N on O's site near the interface of amorphous Al2O3 on amorphous In3GaZn2O8, 0.1 Å into the amorphous In3GaZn2O8 from interface 1 by TASK (remark: one site in one model; a metastable level in HSE06; the glass itself may hold the carrier; includes a wider rearrangement of the stack; an unsure charge correction; its depth differs with its charge; the same calculation in HSE06 missed its lab check) -> E_t − E_v (+3/+2), a-In3GaZn2O8 1.79 eV
substitutional N on an O site near the amorphous HfO2/amorphous In3GaZn2O8 interface, 0.5 Å deep in a-In3GaZn2O8, measured from interface 1 by HSE06 (remark: one site in one model; a metastable level; the glass itself may hold the carrier; includes a wider rearrangement of the stack; this method missed its lab check) -> E_t − E_v (+3/+2), a-In3GaZn2O8 1.65 eV, E_t − E_v (+2/+1), a-In3GaZn2O8 1.54 eV